Calculated properties

WC run on NaSnBi2 (space group P4/mmm) (remark: doubtful: the cell and its end members may not have kept one structure) finished: energy of mixing from NaSn3 and NaBi3 in the Pm-3m structure = -9.458 meV/atom